Within PET-MAD-S 1.6 (machine-learned potential), Al3GaP4 [P-43m] is found to have a mixing energy relative to GaP and AlP in the F-43m structure of 0.594 meV/atom.